DFT results

[transition-state theory on optB88-vdW//r2SCAN+rVV10] pristine TiN(100), reaction MoO2Cl2 → MoO2Cl* + Cl* at a full inhibitor layer of 1,2-ethanedithiol (bound by ethanedithiol → C2H5S2* + ½ H2; 3.4 per nm²), A = 1.78 nm², P = 10 Pa (remark: not checked against measurements; from a constrained structure, not a true saddle; the inhibitors move aside, over an unknown barrier; the product can fall back, so it assumes a further step that takes 1 s; the reference layer relaxed to a lower form; with estimated vibrations): log10 of the net rate per site in s⁻¹, ignoring competing reactions (250 °C) = -7.4, log10 of the net rate per site in s⁻¹, ignoring competing reactions (400 °C) = -6.4, log10 of the net rate per site in s⁻¹, ignoring competing reactions (550 °C) = -7.7
[transition-state theory on r2SCAN+rVV10] clean (111) surface of copper, reaction [C5HF6O2]* + HfCl4 → Cl* + [C5HF6O2]HfCl3* at a full inhibitor layer of hexafluoroacetylacetone (enol) (bound by Hhfac → C5HO2F6* + ½ H2; 2.7 per nm²), A = 1.48 nm², P = 10 Pa (remark: not checked against measurements; a higher saddle may lie on the way; a product has no bond to the surface, and might desorb; from a constrained structure, not a true saddle; the top may be a constrained point on the way into the layer; with estimated vibrations): log10 of the net rate per site in s⁻¹, ignoring competing reactions (150 °C) = -2.5, log10 of the net rate per site in s⁻¹, ignoring competing reactions (250 °C) = -2.0, log10 of the net rate per site in s⁻¹, ignoring competing reactions (350 °C) = -1.8
[r2SCAN+rVV10] non-crystalline SiO2 with 4.1 surface OH groups per square nanometer, reaction Mo(MeCp)(CO)2(NO) → Mo(MeCp)(CO)(NO)* + CO (Mo(MeCp)(CO)2(NO) = dicarbonyl(methylcyclopentadienyl)(nitrosyl)molybdenum) at a full inhibitor layer of (dimethylamino)trimethylsilane (bound by SiMe3(NMe2) + H* → SiC3H9* + C2H7N; 2.8 per nm²), simulation cell cross-section 1.45 nm² (remark: not checked against measurements; one patch of a glass that a learned potential made; the slab has a lower form): transition-state energy (relative to the separated reactants) = 1.82 eV, activation barrier (from the adsorbed state) = 2.39 eV, shift of the transition-state energy by the inhibitor (inhibited less uninhibited surface, each at its best site) = 1.02 eV, reaction energy (from the separated reactants to the adsorbed products) = 1.49 eV, reaction energy (from the separated reactants to the separated products) = 1.62 eV
[rev-vdW-DF2//r2SCAN+rVV10] wurtzite CoO(0001) with 5.7 bridging OH per nm² (a model of cobalt's native oxide), carrying the product of O-H* + RuCpEt(CO)2 → O-RuEt(CO)2* + CpH, H2 adsorbed, simulation cell cross-section 1.40 nm² (remark: not checked against measurements; this method nearly closes the oxide's gap): molecular adsorption energy (negative if bound) = -0.06 eV
[r2SCAN+rVV10] clean (0001) surface of ruthenium, reaction MoO2(acac)2 → MoO2(acac)* + acac* (MoO2(acac)2 = bis(acetylacetonato)dioxomolybdenum), simulation cell cross-section 1.57 nm² (remark: an unconfirmed saddle): Bader charge of the reacting Ru atom at the transition state = 0.22 e, Bader charge of the reacting Mo atom at the transition state = 2.24 e
[RPBE//r2SCAN+rVV10] clean (110) surface of tungsten, reaction C8H20NSi* → CH2* + C7H18NSi* at a full inhibitor layer of butyl(dimethylamino)dimethylsilane (bound by SiMe2(nBu)(NMe2) → SiC8H20N* + ½ H2; 2.0 per nm²), simulation cell cross-section 1.48 nm² (remark: r2SCAN+rVV10 missed its lab check on layers' densities and losses; the products may lie far above their lowest places): reaction energy (to the adsorbed products) = -0.83 eV
[transition-state theory on r2SCAN+rVV10] F-terminated amorphous HfO2 (6.7 F nm⁻²), bis(ethylcyclopentadienyl)ruthenium adsorbed on a full inhibitor layer of aniline (bound by aniline → aniline*; 3.3 per nm²), simulation cell cross-section 1.19 nm² (remark: not checked against measurements; one patch of a glass that a learned potential made; the slab has a lower form; with estimated vibrations): Arrhenius activation energy of molecular desorption (250 °C) = 0.74 eV, log10 of the prefactor of molecular desorption in s⁻¹ (250 °C) = 18.2, log10 of the rate constant of molecular desorption in s⁻¹ (150 °C) = 9.4, log10 of the rate constant of molecular desorption in s⁻¹ (250 °C) = 11.1, log10 of the rate constant of molecular desorption in s⁻¹ (350 °C) = 12.2
[transition-state theory on rev-vdW-DF2//r2SCAN+rVV10] clean (110) surface of molybdenum, reaction AlCl3 → AlCl* + Cl* + Cl* at a full inhibitor layer of (dimethylamino)trimethylsilane (bound by SiMe3(NMe2) → SiC5H14N* + ½ H2; 2.0 per nm²), A = 1.54 nm², P = 10 Pa (remark: not checked against measurements; a higher saddle may lie on the way; the inhibitors move aside, over an unknown barrier; with estimated vibrations): log10 of the net rate per site in s⁻¹, ignoring competing reactions (150 °C) = 4.3, log10 of the net rate per site in s⁻¹, ignoring competing reactions (250 °C) = 4.2, log10 of the net rate per site in s⁻¹, ignoring competing reactions (350 °C) = 3.9
[r2SCAN+rVV10] Si(100)-(2×1) with one Si–NH2 and one Si–H per dimer and all Si–NH2 sites along the same edge of the row, reaction N-H* + Hf(NMe2)4 → N-Hf(NMe2)3* + HNMe2 (Hf(NMe2)4 = tetrakis(dimethylamido)hafnium) at a full inhibitor layer of butanethiol (bound by BuSH + NH2* → C4H9S* + NH3; 3.4 per nm²), less one molecule per cell,, simulation cell cross-section 1.18 nm² (remark: not checked against measurements; an unconfirmed saddle): transition-state energy (relative to the separated reactants) = -0.01 eV, activation barrier (from the adsorbed state) = 0.84 eV
[ωB97M-V//r2SCAN+rVV10] F-terminated amorphous Al2O3 (7.2 F nm⁻²), reaction Hf(NEtMe)4 → Hf(NEtMe)3* + NEtMe* (Hf(NEtMe)4 = tetrakis(ethylmethylamido)hafnium), simulation cell cross-section 2.22 nm² (remark: not checked against measurements; one patch of a glass that a learned potential made; the slab has a lower form): reaction energy (from the separated reactants to the adsorbed products, with the surface annealed) = -4.15 eV
[transition-state theory on rev-vdW-DF2//r2SCAN+rVV10] pristine Si–Co–Si trilayer-terminated CoSi2(111), reaction MoCl5 → MoCl4* + Cl*, A = 1.10 nm², P = 10 Pa (remark: this method missed its lab check on sticking probabilities; a lower, reacted state exists; the product can fall back, so it assumes a further step that takes 1 s): log10 of the net rate per site in s⁻¹, ignoring competing reactions (150 °C) = 2.3, log10 of the net rate per site in s⁻¹, ignoring competing reactions (250 °C) = 1.9, log10 of the net rate per site in s⁻¹, ignoring competing reactions (350 °C) = 1.6, log10 of the net rate per site in s⁻¹, ignoring competing reactions (450 °C) = 1.3
[r2SCAN+rVV10] amorphous Si3N4 with 4.3×10¹⁴ cm⁻² NH2 and 4.3×10¹⁴ cm⁻² NH, tricarbonyl(trimethylenemethane)ruthenium adsorbed on a full inhibitor layer of 1,2-ethanedithiol (bound by ethanedithiol + NH2* → C2H5S2* + NH3; 3.4 per nm²), simulation cell cross-section 1.16 nm² (remark: not checked against measurements; one patch of a glass that a learned potential made; the reference layer relaxed to a lower form; the slab has a lower form): molecular adsorption energy (negative if bound) = -0.53 eV